formula  space group  method  result
orthorhombic CsPdPu2S4  Cmcm, #63  r²SCAN  mean Bader charge (Cs) 0.79 e; mean Bader charge (Pd) 0.07 e; mean Bader charge (Pu) 1.81 e; mean Bader charge (S) -1.12 e
monoclinic Ca2Pd2P  C2/c, #15  r²SCAN  interband ε2 (3 eV) 9.8; interband ε2 (5 eV) 7.2
tetragonal LaSc4Au5  P4/mmm, #123  r²SCAN  formation energy -0.85 eV per atom
trigonal Ca9O2F14  P-3, #147  HSE06  theoretical least direct gap 6.19 eV; theoretical band gap with spin-orbit coupling 6.18 eV
hexagonal RbMnBr3  P63cm, #185  r²SCAN+U+rVV10  log moment slope with log volume 0.06; hydrostatic bulk modulus 19.1 GPa
monoclinic Cs3TcN3  C2/m, #12  r²SCAN+rVV10  theoretical least direct gap 1.29 eV
CaY2S4  Pnma  r²SCAN  bulk over shear modulus 2.04; longitudinal sound speed 5.64 km/s; transverse sound speed 3.07 km/s; mean sound speed 3.42 km/s; Debye temperature 355 K; minimum lattice thermal conductivity 0.79 W/(m K)
Mg3Rh2Cu3  Pmmm  r²SCAN  resistivity times mean free path along worst axis 31.0 ×10⁻¹⁶ Ω m²
monoclinic BaPdZrTe3  P21/m, #11  r²SCAN+rVV10  formation energy -1.29 eV per atom
tetragonal Sc5Ru4Zn  P4/mmm, #123  r²SCAN  formation energy -0.57 eV per atom
orthorhombic LiCe2GaS5  Cmc21, #36  r²SCAN shifted to the HSE06 gap  refractive index at long wavelengths 2.40; electronic permittivity 5.77; refractive index at 589 nm 2.55; birefringence at long wavelengths 0.093; birefringence at 589 nm 0.194; onset of direct absorption at 1 per μm 2.29 eV
trigonal BaMo(AsO4)2  P-3, #147  r²SCAN+U  Curie Weiss temperature -14 K